DFT results

Crystal & Symmetry & Case & Theory & Remark & Result \\
\hline
Ag-Cu-Sn compound Ag$_{2}$CuSn & P3m1 & at p = 2.5 GPa & PBEsol & doubtful: the k-mesh, or the interpolation on it, may be too coarse & density of states within about 0.2 eV of the Fermi level 0.337 states/eV per atom; mean Fermi velocity 9.324 10⁵ m/s \\
CsAgF2 & P4/mmm & - & GW (G0W0 from PBE) & - & calculated band gap 3.5 eV \\
Hf3NbN4 & R-3m & -3% biaxial strain in the (0001) plane & PBE & - & lattice constant a 3.096 Å; lattice constant c 32.05 Å; density 12.82 g/cm³; mean distance to the nearest neighbour 2.221 Å; shortest distance from N to its first shell of neighbours 2.204 Å; longest distance from N to its first shell of neighbours 2.250 Å \\
tetragonal perovskite PTO & - & - & GW (G0W0 from PBE) & - & calculated smallest direct gap 3.902 eV \\
ordered CdS$_{0.5}$Se$_{0.5}$ & P3m1 & - & PBE+D3 & - & volume 27 Å³ per atom \\
ordered W$_{0.375}$Mo$_{0.625}$N & C2/m & -2% uniaxial deformation along [001] & PBEsol & - & volume 10 Å³ per atom \\
TaNiSi & F-43m & - & LDA & - & formation energy -0.4 eV per atom \\
cesium rubidium platinum chloride (CsRbPtCl$_{6}$) & F-43m & at p = 3 GPa & PET-OMat-S (machine-learned potential) & - & volume 26 Å³ per atom \\